Within GLLB-SC, Sn2Ge2SeTe3 (space group Cm) (+1.5% uniaxial strain along [001]) is found to have a hole mass (harmonic mean over directions) of 0.316 m_e.
Within r2SCAN+D3(BJ), AlBNAs (space group P-6m2) is found to have a hole mass (harmonic mean over directions) of 0.192 m_e.
NiP4Si3 (space group I-42m) was studied in LDA (remark: doubtful: the gap is so narrow that the bands may be inverted), where its hole mass (harmonic mean over directions) equals 0.252 m_e.
CuGaSSe (space group Cc) ((100)-plane biaxial strain: -1.2%) was studied in AM05+U, where its hole mass (harmonic mean over directions) equals 0.302 m_e, its energy relative to the unstrained cell equals 2.701 meV/atom and its mean in-plane stress, positive in tension equals -1.785 GPa.
Within PBE, HfO6Si2 (space group C222) (remark: doubtful) is found to have a hole mass (harmonic mean over directions) of 1.910 m_e.
HfO4Zr (space group I4_1/a) (uniaxial strain ∥ [001]: +1.5%) was studied in GLLB-SC (remark: doubtful), where its hole mass (harmonic mean over directions) equals 1.594 m_e.
LuO7Si2Y (space group C2) (at the lattice parameters of LuInSi2O7) was studied in r²SCAN, where its hole mass (harmonic mean over directions) equals 2.946 m_e.
Within r²SCAN, Al2LaO6Y (space group R32) (remark: doubtful) is found to have a hole mass (harmonic mean over directions) of 1.005 m_e.
Within PBEsol, Ba2O6SnZr (space group P4/mmm) (+2.4% (001) biaxial strain, out-of-plane dimension fixed) (remark: doubtful) is found to have a hole mass (harmonic mean over directions) of 1.217 m_e.
InO4P (space group I4_1/amd) was studied in r²SCAN, where its hole mass (harmonic mean over directions) equals 4.691 m_e.
cubic SrTiO3 (space group Pm-3m) (at 3 GPa) was studied in PBEsol (remark: doubtful), where its hole mass (harmonic mean over directions) equals 1.100 m_e.
GeO8Si3 (space group C2) was studied in GLLB-SC, where its hole mass (harmonic mean over directions) equals 2.894 m_e.
GeO4Sn (space group Pmn2_1) (uniaxial ε_[100] = +4.5%, ε_⊥ = 0) was studied in PBEsol, where its hole mass (harmonic mean over directions) equals 1.505 m_e and its uniaxial stress, positive in tension equals 16.14 GPa.
Within PBEsol, BaPbTi2O6 (space group Pmm2) (on the lattice of BaPbZr2O6) is found to have a hole mass (harmonic mean over directions) of 1.256 m_e.
Within LDA, Mg2O3Zn (space group P-3m1) is found to have a hole mass (harmonic mean over directions) of 1.074 m_e.
Ca2OTe (space group R-3m) was studied in LDA, where its hole mass (harmonic mean over directions) equals 0.332 m_e.
Within PBE, AlGa2N4Sc (space group P-42m) is found to have a hole mass (harmonic mean over directions) of 1.681 m_e.
SSe3SnZr (space group P3m1) (+2.4% (0001) biaxial strain, out-of-plane dimension fixed) was studied in r2SCAN+rVV10, where its hole mass (harmonic mean over directions) equals 0.742 m_e, its energy relative to the unstrained cell equals 13.20 meV/atom and its mean in-plane stress, positive in tension equals 3.295 GPa.
Mg5O6Zn (space group Cmmm) (P = 7.5 GPa) was studied in PBEsol, where its hole mass (harmonic mean over directions) equals 0.803 m_e.
Ga3P2N (space group Cmc21) (+2.4% uniaxial strain along [001], other dimensions held) was studied in PBEsol, where its hole mass (harmonic mean over directions) equals 0.301 m_e, its energy relative to the unstrained cell equals 6.753 meV/atom and its uniaxial stress, positive in tension equals 5.373 GPa.
Pb4GeSeTe4 (space group R3m) (+1.6% biaxial strain in the (0001) plane) was studied in PBE (remark: doubtful: the gap is so narrow that the bands may be inverted), where its hole mass (harmonic mean over directions) equals 0.079 m_e.
Within rev-vdW-DF2, Cl6MnSn (space group R3) (remark: doubtful) is found to have a hole mass (harmonic mean over directions) of 6.551 m_e.
LaOI (space group P4/nmm) was studied in r²SCAN, where its hole mass (harmonic mean over directions) equals 0.716 m_e.
Within PBEsol, orthorhombic tridymite (O2Si) (space group C222_1) (remark: doubtful) is found to have a hole mass (harmonic mean over directions) of 2.349 m_e.
Pb2SSe (space group Pmm2) was studied in PW91 (remark: doubtful), where its hole mass (harmonic mean over directions) equals 0.130 m_e.
Within rVV10, galena (PbS) (space group Fm-3m) is found to have a hole mass (harmonic mean over directions) of 0.146 m_e and a highest zone-centre vibration of the computed cell of 207.2 cm⁻¹. In the lab, it shows a hole mass of 0.1 m_e.
K3SbTe4 (space group R3c) (uniaxial strain ∥ [11-20]: -1.6%) was studied in PBE, where its hole mass (harmonic mean over directions) equals 0.930 m_e, its energy relative to the unstrained cell equals 0.160 meV/atom and its uniaxial stress, positive in tension equals -0.070 GPa.
Within PBE, MgPb2Se2Te (space group P-3m1) is found to have a hole mass (harmonic mean over directions) of 0.223 m_e.
LaAlO3 (space group Imma) (-3% biaxial strain in the (001) plane) was studied in LDA, where its hole mass (harmonic mean over directions) equals 0.941 m_e.
InN6Sc2Y3 (space group P2/m) was studied in r²SCAN, where its hole mass (harmonic mean over directions) equals 0.432 m_e.
Within GLLB-SC, Cu4TiS4 (space group I-42m) is found to have a hole mass (harmonic mean over directions) of 1.211 m_e.
SnPtS4 (space group P2/m) was studied in r2SCAN+rVV10, where its hole mass (harmonic mean over directions) equals 0.860 m_e.